Simulation summary

| crystal | case | method | energy of formation [eV] |
|---|---|---|---|
| zircon ScVO4 | neutral Sc-site vacancy (v(Sc)), in the scandium-rich limit | r²SCAN | 14.8 |